Experiment gives In (I4/mmm) a mean surface energy of 0.674 J/m² (high temperature, near melting point). DFT-r2SCAN predicts that the (100) surface plane of body-centered tetragonal indium has a specific surface energy of 0.38 J/m2. the study of a defect in DD-RSH-CAM (with r2SCAN's lattice and size correction) gives the H interstitial (H_i) in Zn8Ge3SiO16 in P-4, tetragonal an acceptor charge transition level (CTL) of the defect above E_V in DD-RSH-CAM of 5.55 eV, a min(E_T − E_V, E_C − E_T) for the deepest defect level in DD-RSH-CAM of 0.51 eV, an E_C − E_D of interstitial hydrogen (DD-RSH-CAM) of 0.51 eV and a DD-RSH-CAM defect formation energy of the +1 hydrogen interstitial at the valence band edge (relative to gaseous H2) of -3.64 eV. r2SCAN+U predicts that Ca2MgFeC4O12 in P-1, triclinic (remark: the magnetic order is undecided) has a largest atomic magnetic moment of 3.50 μB, a saturation magnetisation μ_0M_s of 0.22 T and an E(lowest non-FM order) − E(FM) of 0.0 meV per magnetic atom. r2SCAN+rVV10 gives Mo3Nb2O14 in Imm2, orthorhombic a magnetization M of 0.00 μB/atom.